Computed values

Calculations on CaAs2P (P-1) with r²SCAN+rVV10 yield an enthalpy of formation of -0.71 eV atom⁻¹.